First-principles data

According to DFT-LDA, strontium tin telluride (SrSnTe2) (space group P4/mmm, tetragonal) (remark: doubtful: the cell and its end members may not have kept one structure) has an E_mix (ref. SnTe and SrTe, both Fm-3m) of 43.87 meV/atom.